We ran HSE12s on molybdenum phosphide (MoP) (space group P63/mmc) (remark: doubtful: it includes the strain energy of another functional's geometry) and found that its ΔE relative to the WC-type structure is 62.28 meV per atom.